First-principles data

r2SCAN run on nickel disilicide (Fm-3m, no. 225), Pt in solid solution, chemical potentials bounded by the elemental phases or spontaneous vacancy formation, competing compounds not considered (remark: this method missed its lab check; may not be converged with the cell's size; this route is in doubt) finished: equilibrium activation energy of diffusion by Si vacancies, from its most stable site (Ni-rich) = 2.16 eV, equilibrium activation energy of diffusion by Si vacancies, from its most stable site (Si-rich) = 2.32 eV
optB86b-vdW on r2SCAN geometries run on moly disilicide (I4/mmm, no. 139), Bi in solid solution, chemical potentials bounded by the elemental phases or spontaneous vacancy formation, competing compounds not considered (remark: the same calculation in r2SCAN missed its lab check; may not be converged with the cell's size; this route is in doubt) finished: equilibrium activation energy of diffusion by Si vacancies, from its most stable site (Mo-rich) = 1.46 eV, equilibrium activation energy of diffusion by Si vacancies, from its most stable site (Si-rich) = 2.15 eV